formula  case  method  remark  result
amorphous InGaZnO4 with a low mass density of 5.53 g cm⁻³  In atom (neighbours O at 2.06, 2.09, 2.28, 2.37 and 2.39 Å; H at 1.91 Å; nearest metal Zn at 3.15 Å; 1.91 Å from the defect) at an O vacancy holding one H (charge +1; as H on metal; the missing O was bonded to 2 In and 1 Zn; nearest metals In at 2.1 Å, In at 2.1 Å, Zn at 2.7 Å, Zn at 3.6 Å and Zn at 3.6 Å)  r²SCAN  such values missed their lab check, which had only other elements; a learned potential made the glass; the sign means little, as η is near 1  quadrupole coupling C_Q of ¹¹⁵In -239 MHz; field-gradient asymmetry η 0.98
gaseous TaMe3⁻  doublet, anion of: trimethyltantalum  ωB97X-D3(BJ)  a ground state's spin is unsure  Hirshfeld charge on the Ta atom 0.08 e; Hirshfeld charge on each methyl ligand -0.36 e; Hirshfeld spin population on the Ta atom 0.94; lowest Hirshfeld spin population on one methyl ligand 0.00; highest Hirshfeld spin population on one methyl ligand 0.03
transition state for S diffusion into Rh(111)  1.8 S/nm², most stable surface site ↔ most stable subsurface site within the top 2.15 Å  rev-vdW-DF2  the saddle leads to a state with a displaced host atom  vibrational frequency of S in the fixed host (lower of two modes across the path) 275 cm⁻¹; vibrational frequency of S in the fixed host (higher of two modes across the path) 485 cm⁻¹
amorphous indium gallium oxide with an atomic In:Ga ratio of 1:2  O atom (neighbours Ga at 1.82 Å (which has 4 O), Ga at 1.98 Å (5 O), In at 2.11 Å (5 O); 2.43 Å from the defect) at an O vacancy (charge +1; the missing O was bonded to 1 In and 2 Ga; nearest metals Ga at 1.8 Å, Ga at 2.0 Å, In at 2.3 Å, In at 3.3 Å and Ga at 3.5 Å)  r²SCAN  a learned potential made the glass; it may ionize in a larger cell; this form is never the stable one in HSE06  net s spin on the atom (in its PAW sphere) 0.008 electrons; net p spin on the atom (in its PAW sphere) 0.040 electrons
TiN(001)/m-HfO2(010)/TiN(001) stack  Ti atom (bonded to 1 O at 2.05 Å and 5 N at 2.07 to 2.23 Å; in the electrode's outer plane) in a stack  PBEsol ΔSCF on r2SCAN geometries  atoms' shifts narrowly missed their lab check; one small model of the interface; the stack has a lower, rebuilt form  core-level Ti 2p3/2 binding energy (from the Fermi level, calibrated to one measured line) 455.97 eV; core-level Ti 2p binding-energy shift (relative to the mean line inside the electrode) 0.45 eV; initial-state part of the Ti 2p shift (relative to the mean line inside the electrode) 0.49 eV; final-state (screening) part of the Ti 2p shift (relative to the mean line inside the electrode) -0.04 eV
gaseous C2F5I  name: pentafluoroiodoethane  ωB97M-V//ωB97X-D3(BJ)  -  I 5p share of the extra electron's orbital in the relaxed anion 64 %; C 2p share of the extra electron's orbital in the relaxed anion 17 %; C 2s share of the extra electron's orbital in the relaxed anion 8 %; F 2p share of the extra electron's orbital in the relaxed anion 6 %; root-mean-square radius of the extra electron's orbital in the relaxed anion 2.0 Å
bare α-Al2O3(0001)  ordered monolayer of the phosphonic acid C18H39O3P (R-PO(OH)2 → RPO3H* + H*, R = octadecyl, H* on a surface anion), 3.41 molecules per nm², 2 per cell  optB88-vdW on rev-vdW-DF2 geometries  this kind of calculation missed its lab check; such changes were mostly too negative; protons moved, so the layer isn't quite the equation's product; includes a rearrangement of the surface  change in work function on coating (the step in the vacuum level, with no band bending) -0.06 eV
cubic perovskite SrTiO3  aluminum interstitial defect  HSE06  -  distance from the Al atom to its nearest neighbour, O (charge +3) 1.77 Å
amorphous phase of In-Ga-Zn-O with 1:1:2 cation stoichiometry  O atom (bonded to 1 In, 1 Ga and 2 Zn; 3.21 Å from the defect) at an O vacancy (charge +2; the missing O was bonded to 2 In and 2 Zn; nearest metals In at 2.0 Å, Zn at 2.4 Å, In at 2.5 Å, Zn at 3.2 Å and Zn at 3.3 Å)  LAK on r2SCAN geometries  such values missed their lab check; a learned potential made the glass; includes a lasting rearrangement of the glass  quadrupole coupling C_Q of ¹⁷O -2.15 MHz
hydroxylated α-quartz SiO2(0001) surface with a geminal silanol density of 9.7 OH/nm²  etch step (*O)2Si(OH)2 + H2O(g) → (*O)Si(OH)3 + *OH (H2O breaking the Si-O back bond), 1.44 nm² slab cell  ωB97M-V//r2SCAN+rVV10  r2SCAN+rVV10 missed its lab check on barriers  activation barrier (from the adsorbed state) 1.91 eV; transition-state energy (relative to the separated reactants) 1.47 eV; reverse barrier 1.20 eV
4H-SiC  carbon-site phosphorus, ground-state structure at each charge state q  HSE06  not checked against measurements  lowest principal value of the elastic dipole (positive if it expands the crystal) (charge +1, Fermi level at the valence band top) 13.9 eV; middle principal value of the elastic dipole (positive if it expands the crystal) (charge +1, Fermi level at the valence band top) 18.1 eV; highest principal value of the elastic dipole (positive if it expands the crystal) (charge +1, Fermi level at the valence band top) 18.1 eV
symmetrical tilt grain boundary (11-27)[1-100] in hcp zirconium  -  r²SCAN  not checked against measurements; r2SCAN puts another bulk phase lower; may depend on the cell's size; the boundary is a wide layer  work of separation 3.11 J/m²